First-principles data

Compound  Space group  System  Functional  Remark  Result
α-Al2O3  R-3c  Te on O's site, net spin 1 μB at charge +5 and 0 μB at charge +4, in a metastable form at charge +4  HISS  it has rearranged away from the named sites; an unsure charge correction; such values missed their lab check  lattice relaxation energy in charge state +5, starting from the relaxed structure of charge state +4 1.40 eV; dimensionless Huang–Rhys coupling constant S for the defect relaxing in charge state +5 from its charge +4 geometry 32; 1D effective phonon energy ħΩ, charge +5, +5/+4 CCD 36 meV; lattice relaxation energy in charge state +4, starting from the relaxed structure of charge state +5 1.37 eV; dimensionless Huang–Rhys coupling constant S for the defect relaxing in charge state +4 from its charge +5 geometry 27; 1D effective phonon energy ħΩ, charge +4, +5/+4 CCD 41 meV
Y,Ta:Hf0.5Zr0.5O2, orthorhombic Pbcn, 6.25% Y + 6.25% Ta on cation sites  -  film constrained in plane to the (001) net of the polar phase, biaxially strained by -2%, own lowest-energy orientation, alloy modeled by one Hf14Zr14Y2Ta2O64 SQS  HSE06 on r2SCAN+rVV10 geometries  not checked against measurements  energy referenced to the polar Pca21 film -23.8 meV per formula unit
clean Si(001)-2×1  -  band of the symmetric stretch of H bonded to Ge and Si (one mode per cell) at the reacting site after the step Ge2H6(g) → Ge2H5* + H* (at the two atoms of one dimer (bare Si and bare Ge)), 2.4 nm² cell  rev-vdW-DF2  the product may have lower forms  harmonic frequency 880 cm-1
amorphous InGaZnO_x (In/Ga/Zn molar ratio 1/2/1)  -  O atom (bonded to 2 In, 1 Ga and 1 Zn at 1.94 to 2.30 Å), undefected host, quenched structure no. 8  DFT-r2SCAN  such values missed their lab check; a learned potential made the glass  NQCC C_Q for ¹⁷O -1.78 MHz; asymmetry parameter η of the electric field gradient tensor 0.84
substitutional Si on the C site near the SiO2/4H-SiC(1-100) interface  -  distance to interface 2: 2.1 Å, within 4H-SiC, site coordination: 4 Si  DFT-r2SCAN  one site in one model; one charge is only metastable; includes a wider rearrangement of the stack; its rebonding leaves an atom further out short of a bond; not converged with the cell's size; its depth differs with its charge; the same calculation in HSE06 missed its lab check  E(+4/+3) − EV in terms of the 4H-SiC valence band edge -0.09 eV; E(+4/+2) − EV in terms of the 4H-SiC valence band edge -0.26 eV
(010) surface of α-MoO3 with 7.0 HCl per nm² adsorbed on the clean surface  -  surface area of 1.29 nm² per cell  r2SCAN+rVV10  a rebuilt layer, which a real surface needn't reach; from a provisional projection; the slab may be too thin  initial mean ICOHP of intact Mo–O backbonds, surface Mo later bonded to 1 added Cl -5.62 eV; ⟨ICOHP⟩ of intact Mo–O backbonds, after modification, surface Mo with 1 added Cl -6.56 eV
wurtzite GaN  P63mc  Sc_Ga-B_Ga, charge +1, spin 1/2, about Cs symmetry, nucleus: B with 3 N at 1.49 to 1.53 Å, part of the defect, 2.82 Å from the atom with the most spin  r2SCAN on HSE06 geometries  in a test radical the isotropic part was over 25% off the all-electron value  isotropic ¹¹B hyperfine coupling constant -0.47 MHz; dipolar hyperfine coupling T of ¹¹B (A∥ = a_iso + 2T) 0.50 MHz
Co/Si-terminated CoSi2(110): SiCl3OC(CH3)(CHC(CH3)(O))* -> acac* + SiCl3*  -  acac: acetylacetonate  optB88-vdW//rev-vdW-DF2  not checked against measurements; a lower, chelated state may have been missed  ΔE_rxn (species adsorbed separately) -0.53 eV
Ru solute at the Σ3 (112)[1-10] STGB in fcc Ir  -  solute on the Ir site 1.4 Å away from the interface plane, boundary area of 0.72 nm² per solute atom  DFT-r2SCAN  this method missed its lab check  solute binding energy relative to a substitutional site in bulk Ir, negative if bound 0.08 eV
fluorine-passivated β-Ga2O3(010) with 11.6 fluorine atoms per nm²  -  ligand transfer F* + AlCl2(CH3) → Cl* + AlFCl(CH3), which hands Cl to a top Ga atom (originally bonded to 3 F and 2 O), surface area of 1.37 nm² per cell  r2SCAN+rVV10  not checked against measurements; the surface is metastable, as it has a lower form  most strongly bound state energy found, relative to the isolated reactants -3.31 eV; ΔE_reaction, most strongly bound state found to noninteracting products 2.68 eV
rutile SnO2  P42/mnm  N_O-N_O, charge 0, spin 1, about C2h symmetry, nucleus: Sn with 5 O at 2.04 to 2.08 Å and 1 N at 2.11 Å, 2.11 Å from the atom with the most spin, mean of 4 alike  PBEsol on HSE06 geometries  the isotropic part lacks core polarization  isotropic ¹¹⁹Sn hyperfine coupling constant A_iso 178 MHz; anisotropic part (A∥ − a)/2 of the ¹¹⁹Sn hyperfine interaction 3.90 MHz
dicobalt hexacarbonyl tert-butylacetylene adsorbed on clean W(110)  -  associative (non-dissociative) adsorption at 0.67 nm⁻²  r2SCAN+rVV10  partly dissociated, with a bond stretched by over 18%  surface preparation energy (distortion to the adsorption geometry) 1.51 eV; ΔE_int of the deformed adsorbate and slab -23.15 eV
reaction TiCpCl3(g) + 7/2 SiH3CH3(g) → TiSi2(s) + 17/6 CH3CCH(g) + 3/2 SiCl2(g) + 22/3 H2(g)  -  -  r2SCAN+rVV10//rev-vdW-DF2  this method missed its lab check, putting depositions too far uphill  reaction energy (electronic) 10.66 eV; ΔG_rxn (200 °C, each gas at 1 bar) 5.48 eV; ΔG_rxn (300 °C, each gas at 1 bar) 4.57 eV; ΔG_rxn (400 °C, each gas at 1 bar) 3.64 eV
amorphous In-Ga-Zn oxide (In:Ga:Zn = 3:2:1)  -  Zn atom (neighbours O at 1.87, 1.89 and 2.01 Å; nearest metal Zn at 3.18 Å; 2.47 Å from the defect) at an O vacancy (charge +2; the missing O was bonded to 1 In, 1 Ga and 2 Zn; nearest metals Ga at 2.3 Å, Zn at 2.3 Å, Zn at 2.5 Å, In at 2.6 Å and Zn at 3.1 Å)  HSE06 on r2SCAN geometries  such values missed their lab check; a learned potential made the glass  ⁶⁷Zn quadrupole coupling C_Q (eQV_zz/h) 50.1 MHz; asymmetry parameter η of the electric field gradient tensor 0.54
amorphous InGaZnO_x (In/Ga/Zn molar ratio 5/1/3)  -  metal with the most spin at an O vacancy holding one H (charge 0; with one electron trapped on metals)  HSE06 on r2SCAN geometries  not checked against measurements; a learned potential made the glass; this method's Ga and In couplings were 30 to 70% too small in two measured radicals; the isotropic part lacks core polarization; such forms are almost never the stable ones; some sites may ionize in a larger cell; some sites aren't minima in HSE06; some sites ionize in HSE06  isotropic ¹¹⁵In hyperfine coupling, mean over 4 sites where that is In 3406 MHz; isotropic part of the ¹¹⁵In hyperfine tensor (lowest across 4 sites where the atom concerned is In) 1559 MHz; maximum ¹¹⁵In a_iso across the 4 sites where that metal is indium 5499 MHz; site-to-site 1σ variation in the isotropic hyperfine coupling of ¹¹⁵In over the 4 sites where that is In 1619 MHz
AlN  P63mc  Na substituting for Al at a mixed (a+c) threading dislocation, 1/3⟨11-23⟩ dislocation on (1-100), line parallel to [0001], energetically preferred core among those found, defect–defect distance along the line 10.0 Å  DFT-r2SCAN  -  nearest-neighbour distance of Na in the bulk, charge state -2 2.18 Å; Löwdin charge of Na in the bulk, charge state -2 0.81 e
bimolecular surface reaction of Al(CH3)3 and RuF5 adsorbates to Al(CH3)3F and RuF4 adsorbates on the (0001) face of ruthenium  -  -  rev-vdW-DF2  this method missed its lab check; a lower path, on which other bonds change too, may exist; the barrier may be far too high, as the top wasn't joined to the reactant; no saddle, as the path falls straight to the products; further bonds break past the saddle  forward barrier on the proposed reaction coordinate, measured from the reactants adsorbed apart from each other 0.43 eV
protonolysis reaction IrCl(CO)3 + (CH3)2NNH2 → Ir(CH3N(CH3)NH)(CO)3 + HCl in the gas phase  -  -  ωB97X-D3(BJ)  -  reaction entropy change ΔS at 298 K and a pressure of 1 bar -30.2 J/(mol K); reaction zero-point energy change ΔE_ZPE -13.0 kJ/mol
gaseous Mo(dmae)  -  name: (2-dimethylaminoethoxo)molybdenum  G0W0@ωB97X-D3(BJ)//ωB97X-D3(BJ)  not checked against measurements  binding energy of occupied level 19 counted down from the HOMO, degenerate levels counted once 19.5 eV; binding energy of occupied level 20 counted down from the HOMO, degenerate levels counted once 21.2 eV; binding energy of occupied level 21 counted down from the HOMO, degenerate levels counted once 23.6 eV; binding energy of occupied level 22 counted down from the HOMO, degenerate levels counted once 23.9 eV; binding energy of occupied level 23 counted down from the HOMO, degenerate levels counted once 28.9 eV; binding energy of occupied level 24 counted down from the HOMO, degenerate levels counted once 29.6 eV
amorphous Zn2SiO4 network  -  reaction Si-O + H2 → Si-H + H-O of one molecule with one Si-O bond, attack on Si with 4 O ligands, at one bond of length 1.6 Å selected for a low TS, leaving O attached to 1 Si and 1 Zn at 109° relative to the bond  PBE0-D3(BJ) on r2SCAN+rVV10 geometries  a learned potential made the glass; reducing the cations instead may be far more favourable; the highest of 2 saddles; a higher saddle may lie on the way  calculated supercell bandgap at the Γ point in the transition state 4.92 eV
F on O's site in amorphous In-Zn oxide (In:Zn = 2:1)  -  mean over sites  DFT-HSE06  a learned potential made the glass; not checked against measurements; a lower hop is often missed; one hop doesn't show how mobile it is; the sites that gave a value needn't be typical  minimum hopping barrier Eb of F in charge state +1 1.27 eV
4H-SiC  P63mc  F on C's site next to Mg on Si's site, 4H polytype, charge 0, spin 1/2, on the hexagonal site of C and the quasi-cubic site of Si, about C1 symmetry, nucleus: Si with 4 C at 1.87 to 1.89 Å, 2.92 Å from the atom with the most spin  DFT-HSE06  this charge is never the stable one  spin density integrated over the atom's Voronoi cell 0.023 electrons; s-projected spin magnetization within the atom's PAW sphere 0.003 electrons; atomic p spin population ρp (PAW sphere) 0.005 electrons; d-orbital spin population in the atom's PAW sphere 0.005 electrons
isolated Ti adatom on Os(0001) at an A step (square microfacet)  -  -  transition-state theory on RPBE with r2SCAN+rVV10's prefactor  the same calculation in r2SCAN+rVV10 missed its lab check on barriers  edge-diffusion jump rate per path along the base of the step at 25 °C 0.27 s⁻¹; edge-diffusion jump rate per path along the base of the step at 100 °C 130 s⁻¹; edge-diffusion jump rate per path along the base of the step at 250 °C 140000 s⁻¹; edge-diffusion jump rate per path along the base of the step at 400 °C 6.8e+06 s⁻¹
Ta2AlC  P63/mmc  In on Al's site  DFT-r2SCAN  -  local magnetic moment on In 0 μB; relaxation volume ΔV_rel 5.1 Å³; shortest indium-tantalum distance 2.88 Å; shortest indium-aluminum distance 3.11 Å